DFT results

Hf(HBr)(NH)Br3 adsorbed on HfN(100) exposing both Hf and N atoms by rev-vdW-DF2 (remark: the program warned about an electronic state) → Hf-N bond length within the adsorbate 1.99 Å, N-H bond length within the adsorbate 1.02 Å